{"compound": "CsAuHgTe2 (cesium gold mercury telluride)", "space_group": "#67", "method": "DFT-PBEsol", "volume [Å³/atom]": 35.9}
{"compound": "CaAuSb", "space_group": "P63mc", "system": "+2.4% uniaxial strain along [1-100]", "method": "DFT-r2SCAN", "lattice constant a [Å]": 4.722, "lattice constant c [Å]": 7.976, "density [g/cm³]": 7.874, "mean distance to the nearest neighbour [Å]": 2.884, "shortest distance from Au to its first shell of neighbours [Å]": 2.744, "mean transverse strain [%]": -0.987}
{"compound": "V2Pd5Rh", "space_group": "I4/mmm", "method": "DFT-PBEsol", "lowest optical phonon at the zone centre (negative if imaginary) [cm⁻¹]": -39.22}
{"compound": "1T-PtSe2", "space_group": "P-3m1", "method": "rVV10", "density of states within about 0.4 eV of the Fermi level [states/eV per atom]": 0.285}